Calculated properties

Na12HfO6 [R-3, #148] by r2SCAN meta-GGA → total magnetic moment per atom 0.00 μB/atom
Sc3SeS3 [Cm, #8], wavelength: 1000, thickness: 10 by r2SCAN, from the optical spectrum → plasma frequency of the conduction electrons 2.11 eV